DFT results

amorphous oxide with a metal composition of In:Ga:Zn = 2:1:1, In atom (with a share of the trapped electrons; neighbours O at 2.04, 2.15, 2.28 and 2.29 Å; nearest metal In at 2.78 Å; 2.05 Å from the defect) at an O vacancy holding one H (charge -1; as H on metal; the missing O was bonded to 3 In and 1 Zn; nearest metals In at 2.0 Å, In at 2.1 Å, Zn at 2.3 Å, In at 2.5 Å and Zn at 3.3 Å) by HSE06 on r2SCAN geometries (remark: such values missed their lab check, which had only other elements; a learned potential made the glass; it may ionize in a larger cell; metals trap two of the electrons, and in HSE06 such forms are almost never as stable as charge +1; includes a lasting rearrangement of the glass; the sign means little, as η is near 1) → ¹¹⁵In nuclear quadrupole coupling constant (C_Q) -314 MHz, asymmetry parameter of the nuclear quadrupole interaction 0.98
dissociation of TeH(NCO)⁺ into TeH and NCO⁺ in the gas phase by ωB97M-V//ωB97X-D3(BJ) (remark: not checked against measurements) → ΔE_diss(0 K) 5.29 eV
methylated amorphous SiO2 with 2.8 × 10¹⁴ Si-CH3/cm² and 1.4 × 10¹⁴ OH/cm² (SiOCH model), MoOCl4 adsorbed, 1.45 nm² cell, gas at 10 Pa by transition-state theory on rev-vdW-DF2//r2SCAN+rVV10 (remark: not checked against measurements; one patch of a glass that a learned potential made; the slab may have a lower form) → log10(θ) at adsorption-desorption equilibrium for the intact molecule, 250 °C, reactions ignored -8.0
Ru self-adatom on Ru(0001) with 25 at.% In in the outermost layer by transition-state theory on PBEsol (remark: not checked against measurements; the added element's arrangement is assumed) → k_hop per path along the easiest direction (T = 25 °C) 1.3e-12 s⁻¹, k_hop per path along the easiest direction (T = 100 °C) 1e-07 s⁻¹, k_hop per path along the easiest direction (T = 250 °C) 0.041 s⁻¹, k_hop per path along the easiest direction (T = 400 °C) 51 s⁻¹
an extra W atom in amorphous W39Si23N38, relaxed from the largest voids, mean over sites by r2SCAN (remark: a learned potential made the glass) → electrons lost by W at its resting site (Bader analysis) 1.24 e, volume enclosed by the zero-flux surfaces around W at its equilibrium site 14.3 Å3, magnetic moment of W at rest (not at a saddle point) 0.0 Bohr magnetons, d_NN of W at its relaxed site 2.05 Å
amorphous Al2O3 on an amorphous InGaZnO4 substrate, model's only O atom bonded to two Zn and one In in the amorphous InGaZnO4 in a stack by PBEsol on HSE06 geometries (remark: atoms' shifts narrowly missed their lab check; one small model of the interface) → initial-state O 1s BE shift vs. the mean BE inside a-InGaZnO4 0.01 eV
gas-phase dissociative electron attachment e⁻ + SiF(NMe2) → Si(NMe2)⁻ + F by B2GP-PLYP-D3(BJ)//ωB97X-D3(BJ) (remark: not checked against measurements; a ground state's spin is unsure) → thermodynamic threshold (T = 0 K) 6.21 eV
the gas-phase silylation Ir(Me-amd)(CO)2 + SiH4 → Ir(SiH3)(CO)2 + HMe-amd, HMe-amd: N,N'-dimethylacetamidine, Me-amd: N,N'-dimethylacetamidinate by ωB97M-V//ωB97X-D3(BJ) (remark: not checked against measurements) → molar reaction enthalpy Δ_rH at T = 298 K 114.0 kJ mol⁻¹, ΔG_r at 1 bar and 100 °C 96.3 kJ mol⁻¹, ΔG_r at 1 bar and 200 °C 90.5 kJ mol⁻¹, ΔG_r at 1 bar and 300 °C 84.4 kJ mol⁻¹, ΔG_r at 1 bar and 400 °C 78.2 kJ mol⁻¹